First-principles data

## bare TiN(100), surface Ti atom (bonded to 5 N and H, and to Si of the adsorbate; 0.1 Å below the adsorbate-free surface's top heavy atom) beside the adsorbed product of the step Si2H6 → SiH3* + SiH3*, coverage 0.86 per nm²
r2SCAN+rVV10 results
remark: the product may have lower forms
shortest Ti-N bond distance: 2.07 Å
distance from Ti to its farthest bonded N neighbor: 2.14 Å
internuclear distance of the titanium-hydrogen bond: 2.08 Å
r(Ti_surf–Si_ads): 3.04 Å